Calculated properties

With DFT-LDA, we obtain for orthorhombic TiSnO<sub>4</sub> (No. 65) (superlattice with a 1 + 1 repeat) a calculated band gap of 1.7 eV.
Calculations on orthorhombic ordered Mg<sub>0.5</sub>Zn<sub>0.5</sub>Se (No. 29) (superlattice with a 2 + 2 repeat) with PBE0 yield a calculated band gap of 3.8 eV.
Calculations on Mg2Cu2SnSb (P-4m2) (1 + 1 superlattice) with r²SCAN yield a density of 5.881 g/cm³, a mean distance to the nearest neighbour of 2.672 Å, a lattice constant a of 4.348 Å, a lattice constant c of 6.217 Å, a mean distance from Sn to its 4 nearest neighbours of 2.671 Å and a mean distance from Sb to its 4 nearest neighbours of 2.673 Å.
Calculations on Co2NiPtSi4 (Pmm2) (1 + 1 superlattice) with GGA-PBEsol yield a density of 8.414 g/cm³, a mean distance to the nearest neighbour of 2.328 Å, a lattice constant a of 3.179 Å, a lattice constant b of 6.244 Å, a lattice constant c of 4.811 Å and a mean distance from Ni to its 6 nearest neighbours of 2.360 Å.
Calculations on orthorhombic AlInGaP<sub>2</sub>As (No. 25) (superlattice with a 2 + 2 repeat) with GGA-PBE yield a mean electron effective mass of 0.08 m_e.
With rev-vdW-DF2, we obtain for a two-dimensional structure of MoS<sub>2</sub> (2L, θ = 180°, S-over-hollow registry) an electron affinity of 4.4 eV.
With rev-vdW-DF2, we obtain for a two-dimensional structure of CoI<sub>2</sub> a work function of 4.8 eV.
With MACE-MPA-0+D3(BJ) (machine-learned potential), we obtain for a two-dimensional structure of ordered In<sub>0.5</sub>Ga<sub>0.5</sub>Se<sub>0.5</sub>Te<sub>0.5</sub> (parallel-stacked bilayer, Te on top of In) a binding energy of the two layers of 0.291 J/m².
Calculations on HfSnCl8 (P-1) (2 + 2 superlattice) with PET-OMAD-S+D3(BJ) (machine-learned potential) yield a formation energy of -1.5 eV/atom.
Calculations on MgCdO2 (P-4m2) with GGA-PBEsol yield a calculated band gap of 1.0 eV.
Calculations on trigonal Hf<sub>2</sub>ZrCN<sub>2</sub> (No. 156) with PET-OMat-S (machine-learned potential) yield a shear modulus (Hill average) of 151.4 GPa, a Young's modulus (Hill average) of 372.7 GPa, an elastic constant C11 of 431.9 GPa, an elastic constant C12 of 126.7 GPa, an elastic constant C13 of 139.8 GPa and an elastic constant C33 of 398.9 GPa.
With GGA-PBEsol, we obtain for B2 TaMo (superlattice with a 1 + 1 repeat) a density of states within about 0.4 eV of the Fermi level of 0.665 states/eV per atom, a Drude plasma energy (mean over directions) of 8.168 eV and a resistivity times mean free path, ρλ (mean over directions) of 6.710 10⁻¹⁶ Ω m².
With DFT-LDA, we obtain for a two-dimensional structure of BiSbSeTe<sub>2</sub> (remark: doubtful: it includes the strain energy of another functional's geometry) a formation energy of -0.2 eV/atom.
With PET-OMat-S (machine-learned potential), we obtain for orthorhombic Co<sub>2</sub>Pd<sub>2</sub>BiSbAs<sub>2</sub> (No. 25) (superlattice with a 2 + 2 repeat) a volume of 18 Å³/atom.
When ZnO (P63mc) is measured, the band gap is 3.37 eV (300 K). With PBE+D3(BJ), we obtain for tetragonal ZnO (No. 129) a calculated band gap of 0.0 eV.
Calculations on hexagonal NbMoSe<sub>4</sub> (No. 187) with DFT-LDA (remark: doubtful: it includes the strain energy of another functional's geometry) yield a formation energy of -0.8 eV/atom.
Calculations on a two-dimensional structure of InSe (bilayer, 180° twist, Se on top of In) with HSE yield a calculated smallest direct gap of 1.851 eV.
Calculations on trigonal MgSn<sub>2</sub>I<sub>3</sub>Br<sub>3</sub> (No. 162) (superlattice with a 2 + 2 repeat) with PET-OMat-S+D3(BJ) (machine-learned potential) yield a bulk modulus of 30 GPa.
With GGA-PBE, we obtain for orthorhombic ZrTiN (No. 31) a density of states within about 0.4 eV of the Fermi level of 0.544 states/eV per atom.
Calculations on ZrTiCl8 (P2) (1 + 1 superlattice) with DFT-LDA yield a mean electron effective mass of 4.18 m_e.
With GGA-PBE, we obtain for triclinic Hf<sub>2</sub>NbWO<sub>8</sub> (No. 1) (superlattice with a 1 + 1 repeat) a mean distance from Nb to its 7 nearest neighbours of 2.129 Å.
With GGA-PBEsol, we obtain for monoclinic FeRuSiP (No. 6) (superlattice with a 2 + 2 repeat) a formation energy of -0.6 eV/atom.
With rSCAN, we obtain for a two-dimensional structure of ZrS<sub>2</sub> (double layer, interlayer rotation 180°, S–S eclipsed across the interface) a calculated smallest direct gap of 1.939 eV.
With LDA+U, we obtain for 2H-CuGaO<sub>2</sub> (No. 194) (remark: doubtful) a hole mass (harmonic mean over directions) of 2.351 m_e.